Formula, Symmetry, Case, Method, Remark, Result
W(NtBu)2(NMe2)2 adsorbed on bare hexagonal La2O3(0001), -, "adsorbed without dissociation, 0.62/nm²", r2SCAN+rVV10, -, shortest N_ads–La_surf bond distance 2.71 Å; shortest W_ads–O_surf bond distance 2.05 Å; largest W-N bond length change upon adsorption 0.153 Å; largest C-N bond length change upon adsorption 0.031 Å; largest C-H bond length change upon adsorption 0.013 Å
amorphous In-Ga oxide (In:Ga = 1:5), -, O atom (of those within 4 Å) whose 1s level changes most at an O vacancy (charge 0), r2SCAN with a full core hole, such values missed their lab check; a learned potential made the glass; some sites include a lasting rearrangement of the glass, "normalized first moment of the O K-edge absorption spectrum over 528–548 eV (1 eV broadening, calibrated to the measured ZnO peak, 15-site average for O bound to 3 Ga) 538.88 eV; centroid of the O K-edge X-ray absorption spectrum from 528 to 548 eV, broadened by 1 eV, aligned to the experimental peak of ZnO and averaged over the 11 O sites coordinated by 1 In and 2 Ga 538.68 eV; chemical shift of the O K-edge NEXAFS onset from the same atom's defect-free value, mean across 32 sites -0.39 eV; displacement of the oxygen K-edge absorption threshold energy from the same atom's defect-free value, minimum over 32 sites -1.32 eV; O K-edge XANES onset shift vs. the same atom without the defect (max of 32 sites) 0.46 eV; variability (1 SD) of the O K-edge absorption threshold shift across 32 sites 0.46 eV"
amorphous phase of In-Ga-Zn-O with 2:1:1 cation stoichiometry, -, "O atom (bonded to 1 In, 2 Ga and 1 Zn; to 2 In and 2 Ga without the defect; 2.81 Å from the defect) at two interstitial H from a split H2 (charge 0; as one H on metal and a hydroxyl; the metals nearest to either H are In at 1.7 Å, Zn at 2.5 Å, Ga at 2.6 Å, In at 2.6 Å and Ga at 3.0 Å)", LAK on r2SCAN geometries, such values missed their lab check; a learned potential made the glass; the structure isn't a minimum in HSE06, ¹⁷O quadrupole coupling constant (C_Q) 3.39 MHz
cubic Y2O3, Ia-3, "N on O's site next to a vacancy of Y, charge +1, C1 symmetry, local vibrational mode: the highest of 3 found about its light atoms", r2SCAN meta-GGA, "its lab check passed, but had no case like this; the defect has a further local mode, which wasn't calculated", harmonic ¹⁴N → ¹⁵N isotope shift for the defect N atom -19.8 cm-1
MgF₂(110) facet, -, "ligand transfer F* + SiCl4 → Cl* + SiFCl3, which hands Cl to a top Mg atom (originally bonded to 5 F), in-plane supercell area: 1.58 nm2", r2SCAN+rVV10, the ligand ends on another atom, "r(Cl-Mg) in the product, atoms meant to bond 3.77 Å"
rhombohedral LAO, -, "point defect Ca(La), net charge -1 e", r2SCAN meta-GGA, such values missed their lab check, "initial-state O 1s core-level shift (CLS) in binding energy vs. pristine bulk, mean over 3 atoms 2.5 Å from the defect centre -0.29 eV; initial-state O 1s core-level shift (CLS) in binding energy vs. pristine bulk, mean over 6 atoms 2.7 Å from the defect centre -0.22 eV; initial-state O 1s core-level shift (CLS) in binding energy vs. pristine bulk, mean over 3 atoms 2.9 Å from the defect centre -0.18 eV"
the aqueous cleavage of the Ti-O bond of Ti(OH)3-OSi(OH)3 (a cluster model of a silicate of Ti) by HF, -, "3 further explicit waters, etchant at 1 mol/L, a path on which the metal first binds the new group", B3LYP-D4/C-PCM, "this method missed its lab check; the metal has fewer neighbors than in many solids, so may react far more easily than its film; the metal may hold too few waters; ωB97M-V's barriers on metals are below measured ones; forms with a further bridge, which can be much lower, were left out", Gibbs energy change at 25 °C on going from the structure at the foot of the ωB97M-V barrier to the one at its top 28.0 kJ mol⁻¹
solution reaction H₂O₂ + Ti(NH₂)₃(NHTi(NH₂)₃) → Ti(NH₂)₄ + Ti(NH₂)₃(OOH) (solvent: water), -, "solutes in molecular (undissociated) form, 1 M in pure water, implicit solvation only", DLPNO-CCSD(T)/CBS//B3LYP-D4 plus ωB97M-V/SMD solvation, checked against only a few measurements, ΔG of reaction (25 °C) -11.8 kJ mol⁻¹